Calculated properties

[ωB97M-V//r²SCAN+rVV10] mixed OH- and H-terminated Si(100)-(2×1), one of each on every dimer, OH all on one side of the dimer row, reaction O-H* + GaMe3 → O-GaMe2* + CH4 (first ligand exchange), 1.18 nm² cell (remark: not checked against measurements; includes a rearrangement after desorption): E_des of the gaseous product = -0.11 eV